Task: estimate the HSEsol result for a neutral In-on-P antisite (next to 1 P) in InGaP2 in R-3m (32-atom cell).
Answer: theoretical energy gap between occupied and unoccupied states 0.000 eV

Q: What does LDA give for Al1 Ga1 Ti1 in I4<sub>1</sub>/amd?
A: The density of states within about 0.4 eV of the Fermi energy is 0.438 states/eV per atom, the Voigt–Reuss–Hill shear modulus is 84.56 GPa, the Young's modulus E in the Hill approximation is 206.3 GPa, the C<sub>11</sub> is 215.4 GPa, the C<sub>12</sub> is 77.26 GPa and the C<sub>13</sub> is 73.81 GPa.

Q: What does GGA-PBEsol give for BaMg2S3 in Immm?
A: The electron effective mass m* is 0.43 m_0.

Q: What does SOGGA give for a free-standing 2D crystal of Br6 Cd2 Sn1 in C2/m (2 layers)?
A: The E<sub>vac</sub> − E<sub>CBM</sub> is 3.87 eV.

Q: What does r²SCAN give for As1 Pt5 Sc1 in P4/mmm (remark: doubtful: the average over energy may be far from the value at the Fermi level itself, and can even change the other way)?
A: The density of states within about 0.4 eV of the Fermi energy is 0.244 states/eV per atom.

Task: estimate the HSE result for a (010) slab of Cd3 Se1 Te4 Zn2 in Imm2 (6.6 Å film).
Answer: E<sub>vac</sub> − E<sub>CBM</sub> 3.64 eV

Q: What does LDA give for TiHfTaSe6 in Cm?
A: The density of states within about 0.2 eV of the Fermi energy is 0.435 states/eV per atom.

Q: What does r²SCAN give for a (100) slab of Al3 Cu7 in C2/m (19.2 Å film)?
A: The work function φ is 4.27 eV.

Task: estimate the HSE result for the (100) surface of HfNi2B2 in I4/mmm (8.5 Å film).
Answer: theoretical E<sub>g</sub> 0.00 eV

Q: What does HSE give for a (001) thin film of indium orthovanadate (InVO<sub>4</sub>) (about 7 Å thick)?
A: The IP is 7.41 eV.

Q: What does r2SCAN+SOC give for V<sub>Zn</sub>[0] in Mo1 Zn3 in Pm-3m (32-atom cell)?
A: The density of states within about 0.4 eV of the Fermi energy is 0.245 states/eV per atom.

Task: estimate the r2SCAN+D3(BJ)-ATM result for N<sub>i</sub>[0] in As1 Mg1 Ru1 in Pnma (24-atom cell, from the pure elements).
Answer: defect formation energy 1.16 eV

Q: What does r2SCAN+D3(BJ) give for Au1 Zn5 in P2<sub>1</sub>/m?
A: The density of states within about 0.4 eV of the Fermi energy is 0.239 states/eV per atom.

Q: What does optPBE-vdW give for Cu1 Ga4 in P3<sub>1</sub>21?
A: The density of states within about 0.4 eV of the Fermi energy is 0.345 states/eV per atom.

Task: estimate the r2SCAN+SOC result for a (010) slab of Al1 La2 Si1 in Amm2 (9.0 Å film).
Answer: work function φ 3.05 eV

Q: What does r2SCAN+D3(BJ) give for Sb1 Sc1 Se1 Te2 in C2/m?
A: The theoretical E<sub>g</sub> is 0.95 eV.

Q: What does r2SCAN+SOC give for a (100) slab of Ba1 Pd2 Sb1 Sn1 in P4/nmm (9.3 Å film)?
A: The work function φ is 3.81 eV.

Task: estimate the GGA-PBEsol result for a (110) thin film of Ir1 Nb1 Ti1 V1 (about 13 Å thick, with Pt for the outermost Ir).
Answer: work function φ 4.49 eV

Q: What does GGA-PBEsol give for V<sub>Ti</sub>[0] in Fe2 Ti1 Zr1 in P4/mmm (32-atom cell, from the pure elements)?
A: The defect formation energy is 4.26 eV.

Task: estimate the r2SCAN+D4 result for Cl<sub>Te</sub> (site 2 of 2) in In4 S1 Se1 Te2 in R3m (1 in 8) (remark: doubtful).
Answer: theoretical largest energy gap near the Fermi level 0.583 eV

Q: What does r²SCAN give for Al<sub>Nb</sub>[0] in Al3 Nb1 Ti2 in Cmmm (36-atom cell, from the pure elements)?
A: The defect formation energy is 0.21 eV.

Q: What does DD-PBE0 give for Sn<sub>Al</sub> in Al1 H6 I1 O4 in C2/c (1 in 4) (remark: doubtful)?
A: The theoretical largest energy gap near the Fermi level is 3.247 eV.

Task: estimate the LDA result for Y<sub>Hf</sub> in baddeleyite-type hafnium(IV) oxide (25% Y) (remark: doubtful: the moment doesn't fit the electron count, so bands are partly filled on this k-mesh).
Answer: total spin moment m<sub>s</sub> of the cell 0.726 μB and highest spin magnetic moment among all atomic sites 0.113 μB

Q: What does HSE give for a neutral Cs-on-Rb antisite in CsRbTe3 in Cc (30-atom cell, from the pure elements) (remark: doubtful: it includes the strain energy of another functional's geometry)?
A: The defect formation energy is -0.01 eV.